1. fluorinated wurtzite ZnO(0001), with 5.6 bridging F per nm², recoil ejection of ZnF from the surface, ZnF with its bridging ligands kicked collectively along the outward normal, 3 Zn–O + 1 Zn–F + 2 F–Zn bonds to the surface, Zn depth 1.10 Å below the top atom, cell area 1.08 nm², 0 K: r2SCAN molecular dynamics (remark: not checked against measurements) outward translational energy of desorbed ZnF₂ (estimated, 7.32 eV recoil) 1.13 eV, outward translational energy of desorbed ZnF₂ (estimated, 12.2 eV recoil) 5.32 eV